{"formula": "Ba5CuZn4", "sg": "P4/mmm", "xc": "r2SCAN", "average volume per atom [Å³/atom]": 33.2}
{"formula": "NaLi2Rh3O6", "sg": "R-3", "xc": "PBEsol", "remark": "without LO-TO splitting", "maximum zone-center phonon frequency (no LO-TO splitting) [cm-1]": 553}
{"formula": "ZnWS4", "sg": "P2/c", "xc": "PET-OMAD-S (machine-learned potential)", "incompressibility [GPa]": 24}
{"formula": "FeNi2Al4", "sg": "I4/mmm", "xc": "MACE-MPA-0 (machine-learned potential)", "enthalpy of formation [eV/atom]": -0.48}
{"formula": "PbSi4C5", "sg": "Cm", "xc": "r2SCAN", "average volume per atom [Å³/atom]": 11.6}
{"formula": "NaNbWO6", "sg": "P-421m", "case": "-0.5% equibiaxial strain in (001)", "xc": "GW (G0W0 from HSE06)", "calculated E_g^dir [eV]": 4.357}
{"formula": "Ag3SeH", "sg": "Pm-3m", "xc": "MS2", "average volume per atom [Å³/atom]": 15.1}
{"formula": "CsRbNiF5", "sg": "Imm2", "xc": "r2SCAN", "remark": "doubtful", "electron band mass [mₑ]": 7.93}